{"compound": "tetragonal zirconium(IV) oxide (ZrO2)", "space_group": "P42/nmc, #137", "system": "Mg interstitial (Mg_i)", "method": "r2SCAN", "distance from the Mg atom to its nearest neighbour, O (charge +2) [Å]": 1.99, "distance from the Mg atom to its nearest neighbour, O (charge +1) [Å]": 1.97}
{"compound": "CHC on I-precovered Ir(111) (3.9 I/nm²)", "system": "slab cell with a surface area of 1.03 nm²", "method": "optB88-vdW//rev-vdW-DF2", "remark": "the same calculation in rev-vdW-DF2 missed its lab check on clean surfaces", "formation energy (against CH4(g) and H2(g)) [eV]": 3.17, "change in adsorption energy from the clean surface (positive if weaker) [eV]": 0.55}
{"compound": "β-Si3N4(0001) with 6.0 NH2 and 6.0 NH per nm²", "system": "etch step (*N)2(*NH)SiF + HCl(g) → (*N)(*NH)SiClF + *NH (HCl breaking the Si-N back bond (to *N)), 1.50 nm² cell", "method": "r2SCAN+rVV10", "length of the new Si-Cl bond in the product [Å]": 2.33, "length of the new N-H bond in the product [Å]": 1.00}
{"compound": "SiHF-Si + H2O2 reaction (aqueous Si-Si oxidation, Si(100) modeled as an edge of the H-terminated Si10 cage)", "system": "stepwise oxidation mechanism, 3 additional explicit waters, etchant concentration 1 mol/L", "method": "PBE0-D3(BJ)/SMD//B3LYP-D4", "remark": "this method missed its lab check", "Gibbs energy barrier at 25 °C (largest rise from the reactants or any minimum reached first) [kJ/mol]": 78.4, "log10 of the Eyring rate per bond in s⁻¹ (25 °C, 1 mol/L of etchant)": -0.9}
{"compound": "a-SiO2 (4.1 OH/nm²)", "system": "reaction O-[C2H6ClSi]* + MoO2Cl2 → O-MoOCl2(O[C2H6ClSi])* at a full inhibitor layer of dichlorodimethylsilane (bound by SiMe2Cl2 + H* → SiC2H6Cl* + HCl; 2.8 per nm²), less one molecule per cell,, in-plane cell area 1.45 nm²", "method": "ωB97M-V//r2SCAN+rVV10", "remark": "not checked against measurements; an unconfirmed saddle; one patch of a glass that a learned potential made; the slab has a lower form", "transition-state energy (relative to the separated reactants) [eV]": 1.30, "activation barrier (from the adsorbed state) [eV]": 2.01}
{"compound": "low-density a-InGaZnO4 (ρ = 5.24 g/cm³)", "system": "O atom (neighbours Ga at 2.05 Å (which has 5 O), In at 2.16 Å (5 O), In at 2.21 Å (4 O), In at 2.23 Å (5 O); 2.44 Å from the defect) at an O vacancy (charge 0; the missing O was bonded to 2 In and 1 Ga; nearest metals In at 2.4 Å, In at 2.5 Å, Ga at 3.1 Å, Ga at 3.4 Å and In at 3.5 Å)", "method": "r2SCAN ΔSCF", "remark": "not checked against measurements; a learned potential made the glass", "core-level O 1s binding-energy shift (relative to its element's mean in the defect-free film) [eV]": 0.45}
{"compound": "dicobalt hexacarbonyl tert-butylacetylene adsorbed on a free monolayer of MoS2", "system": "non-dissociative adsorption, θ = 0.72 nm⁻²", "method": "rev-vdW-DF2//r2SCAN+rVV10", "remark": "not checked against measurements", "adsorption energy (negative if bound) [eV]": -0.72}
{"compound": "gaseous Co(OAc)2", "system": "name: bis(acetato)cobalt", "method": "r2SCAN-D4//ωB97X-D3(BJ)", "remark": "not checked against measurements", "vertical ionization energy [eV]": 8.83, "adiabatic ionization energy [eV]": 7.96, "vertical electron affinity [eV]": 0.46, "adiabatic electron affinity (the anion is rearranged) [eV]": 1.14, "anion vertical detachment energy (the anion is rearranged) [eV]": 2.40}
{"compound": "Al3Sc", "space_group": "Pm-3m", "system": "Sc vacancy at the superlattice intrinsic stacking fault on (111), with a shift of 1/3[-1-12]", "method": "PBEsol on r2SCAN geometries", "remark": "not checked against measurements", "segregation energy (on the site nearest the fault plane, negative if bound) [eV]": -0.317}
{"compound": "Si3H8* + Cl* reaction yielding SiH3SiH2SiH2* + HCl* on the Si-terminated (021) face of TiSi2 in the C49 structure (axis convention a < c < b)", "method": "rev-vdW-DF2", "remark": "this method missed its lab check; an adsorbate has partly split", "activation barrier from the separately adsorbed reactants [eV]": 2.14}
{"compound": "2×1 Si(001) surface (clean except at the reaction site)", "system": "band of the Ge-Cl stretch of Cl bonded to Ge (one mode per cell) at the reacting site before the step H* + Cl* → HCl(g) (at the two atoms of one dimer (Si-H and Ge-Cl)), 2.4 nm² per periodic cell", "method": "r2SCAN+rVV10", "mean length of the stretching bonds [Å]": 2.188, "Cartesian force constant between the bond's two atoms (along the bond) [eV/Å²]": 11.4}
{"compound": "C2H5(a) → C2H4(a) + H(a) on the Al-terminated (110) face of Al3Ti", "method": "rev-vdW-DF2", "C-H distance in the transition state (breaking bond) [Å]": 1.63, "magnitude of the transition state's imaginary frequency (rigid slab) [cm-1]": 811, "net Bader charge on the adsorbate in the transition state [e]": -0.80, "zero-point correction to the forward barrier [eV]": -0.18}
{"compound": "ethanoic acid adsorbed on an uncovered ruthenium (0001) surface", "system": "non-dissociative adsorption, θ = 0.99 nm⁻²", "method": "rev-vdW-DF2", "remark": "the same calculation in r2SCAN+rVV10 missed its lab check", "adsorption energy (negative if bound) [eV]": -0.94}
{"compound": "AlMe2Cl adsorbed on bare Si0.5Ge0.5(100), with buckled dimers (p(2×2))", "system": "non-dissociative adsorption, θ = 0.82 nm⁻²", "method": "rev-vdW-DF2//r2SCAN+rVV10", "remark": "the same calculation in r2SCAN+rVV10 missed its lab check; one random arrangement of the alloy; at best metastable, as a reacted form is lower in r2SCAN+rVV10", "adsorption energy (against half a free [AlMe2Cl]2 molecule) [eV]": -0.94}
{"compound": "(11-24) twin in WC-type TaN", "method": "RPBE", "remark": "not checked against measurements", "work of separation [J/m²]": 3.03}
{"compound": "ZrP", "space_group": "Fm-3m", "method": "RPBE", "remark": "not checked against measurements", "Fermi surface area summed over both spins [Å⁻²]": 31.6, "mean Fermi velocity [×10⁵ m/s]": 8.10, "density of states at the Fermi level [states/(eV atom)]": 0.486}
{"compound": "hexagonal dinickel germanide (Ni2Ge)", "space_group": "P63/mmc, #194", "system": "r2SCAN-optimized geometry", "method": "r2SCAN", "remark": "the lattice has imaginary phonons at 295 K in one or more functionals", "mean Fermi velocity [×10⁵ m/s]": 4.99}
{"compound": "H2 adsorbed on Mo(110) precovered with 8.9 Cl per nm²", "system": "1.12 nm² cell", "method": "optB88-vdW//rev-vdW-DF2", "remark": "the same calculation in rev-vdW-DF2 missed its lab check on clean surfaces; it may split as it lands; it binds differently on the clean surface", "change in adsorption energy from the clean surface (positive if weaker) [eV]": 0.29}
{"compound": "clean Cu(110)", "system": "inhibitor layer of aniline (bound by aniline → C6H6N* + ½ H2), in-plane cell area 1.08 nm²", "method": "optB88-vdW//r2SCAN+rVV10", "remark": "r2SCAN+rVV10 missed its lab check on layers' densities and losses", "saturation coverage (until sites run out or further molecules gain over 0.9 eV less than the first) [molecules per nm²]": 4.6}
{"compound": "SiClF on the Si-terminated (111) surface of CoSi2", "method": "RPBE//rev-vdW-DF2", "remark": "the same calculation in rev-vdW-DF2 missed its lab check", "formation energy (against HF(g), SiH4(g), HCl(g) and H2(g)) [eV]": -2.08}
{"compound": "sinoite (disilicon dinitride oxide)", "system": "substitutional Gd on the Si site (Gd_Si)", "method": "r2SCAN with HSE06 band edges + a polaron self-interaction correction", "remark": "such peaks were too low in GaN; this method missed its lab check on levels", "emission peak if radiative (electron capture at charge 0) [eV]": 3.66}
{"compound": "the reaction C2H2* → CHC* + H* on Si-terminated Mo5Si3(110)", "method": "r2SCAN+rVV10//rev-vdW-DF2", "remark": "the same calculation in rev-vdW-DF2 missed its lab check", "activation barrier from the adsorbed reactant [eV]": 1.74, "energy of the transition state relative to the gas-phase reactant [eV]": -1.20}
{"compound": "amorphous In-Ga-Zn oxide (In:Ga:Zn = 2:1:2)", "system": "In atom (neighbours O at 2.03, 2.05, 2.12, 2.23 and 2.43 Å; nearest metal Zn at 3.15 Å; 2.76 Å from the defect) at interstitial H (charge +1; as a hydroxyl; nearest metals Zn at 2.4 Å, Zn at 2.5 Å, In at 2.8 Å, Ga at 3.0 Å and In at 3.1 Å)", "method": "r2SCAN", "remark": "such values missed their lab check, which had only other elements; a learned potential made the glass", "quadrupole coupling C_Q of ¹¹⁵In [MHz]": -295, "field-gradient asymmetry η": 0.79}
{"compound": "isolated system of one neutral tin atom and one neutral rhenium atom", "system": "lowest-energy electronic solution found, classical scattering integral over the repulsive part of the pair potential, energy as E_CM", "method": "scalar-relativistic PBE0", "remark": "not checked against measurements", "momentum-transfer cross section (at 100 eV) [Å²]": 5.61, "momentum-transfer cross section (at 300 eV) [Å²]": 3.62, "momentum-transfer cross section (at 1000 eV) [Å²]": 2.08, "momentum-transfer cross section (at 3000 eV) [Å²]": 1.18}
{"compound": "vacuum-separated HfO2 (112) slab containing 8 cation planes and constructed from the tetragonal structure (space group P42/nmc)", "system": "indexing cell 3.6 Å × 3.6 Å × 5.2 Å, HF uptake of 1 per 36 Å² per side", "method": "r2SCAN+rVV10", "remark": "not checked against measurements; it may have no barrier to the lower form; sensitive to the arrangement of H; only metastable", "magnitude of the difference between its faces' vacuum levels [eV]": 0.00, "change in ionisation energy from the bare film (from the bulk band edge, mean of both faces) [eV]": 2.48}
{"compound": "thermal ALD of CoAl on Al/Co-terminated CoAl(110) from CoCp(CO)2, then Al(N(CH3)2)3, then H2", "system": "doses: 10 Pa for 2 s then 100 Pa for 10 s then 100 Pa for 10 s, with 5 s purges", "method": "a mean-field microkinetic model on RPBE//rev-vdW-DF2 (worse than guessing on published processes)", "remark": "this model missed its lab check; the model has no sink for the precursor's carbon, so any that stays limits growth; self-limited growth, off the film's composition", "net Al growth per cycle (400 °C) [atoms/nm²]": 0.15, "net Co growth per cycle (400 °C) [atoms/nm²]": 0.81}
{"compound": "orthorhombic LaAu intermetallic", "space_group": "Cmcm, #63", "system": "relaxed using the r2SCAN functional, a the shortest axis and b the longest", "method": "PBEsol + Boltzmann transport with a constant relaxation time", "remark": "the same calculation in r2SCAN missed its lab check on Hall coefficients for a constant mean free path; the mean Hall coefficient's sign depends on the scattering that is assumed", "ordinary weak-field Hall coefficient at 295 K (negative if electron-like) (field along a) [×10⁻¹⁰ m³/C]": -2.76, "ordinary weak-field Hall coefficient at 295 K (negative if electron-like) (field along b) [×10⁻¹⁰ m³/C]": -2.87, "ordinary weak-field Hall coefficient at 295 K (negative if electron-like) (field along c) [×10⁻¹⁰ m³/C]": -2.06, "ordinary weak-field Hall coefficient at 295 K (negative if electron-like) (averaged over directions) [×10⁻¹⁰ m³/C]": -2.56}
{"compound": "melt-quenched TaN film of about 20 Å thickness between two fcc Cu(111) crystals", "system": "lowest total energy of 3 small trial structures, bottom layer first, close-packed directions parallel, both leads aligned with one another", "method": "r2SCAN", "remark": "this method missed its lab check; a learned potential made the glass", "rigid work of separation (at the weakest rigid cut) [J/m²]": 2.66, "relaxed work of separation (at the weakest rigid cut) [J/m²]": 1.78, "rigid work of separation (between the lower Cu and the TaN) [J/m²]": 2.66, "rigid work of separation (between the TaN and the upper Cu) [J/m²]": 3.27}
{"compound": "4H-carborundum", "system": "Al–O defect pair (Al_Si–O_i), 4H host, nearly Cs-symmetric S = 1/2 center at the silicon k site, net charge 0", "method": "r2SCAN on HSE06 geometries", "net spin on all the Al atoms [electrons]": 0.01, "net spin on all the C atoms [electrons]": 0.85, "net spin on all the O atoms [electrons]": 0.08, "net spin on all the Si atoms [electrons]": 0.06}
{"compound": "Y_Ti substitutional defect in amorphous Ti42C17N41", "system": "site-averaged", "method": "PBEsol on r2SCAN geometries", "remark": "not checked against measurements; a learned potential made the glass; some hops end in hardly any well; sites were chosen for an easy hop of the host's atom", "barrier to hop into a neighbouring Ti vacancy [eV]": 0.63}
{"compound": "cubic Al2La intermetallic", "space_group": "Fd-3m, #227", "system": "Al_La-V_La pair", "method": "r2SCAN + transition-state theory with r2SCAN vibrations", "remark": "this method missed its lab check on diffusion in compounds", "log10 of the defect's own diffusion coefficient in cm²/s at 300 °C": -15.3}
{"compound": "reaction Al(Cp)* → Al* + (Cp)* on Al-terminated θ-CuAl2(001) precovered with 10.9 Al per nm²", "system": "slab cell with a surface area of 1.46 nm²", "method": "RPBE//rev-vdW-DF2", "remark": "it binds differently on the clean surface; the clean surface's value is doubtful", "energy of the transition state less that on the clean surface, both relative to the gas [eV]": -0.43}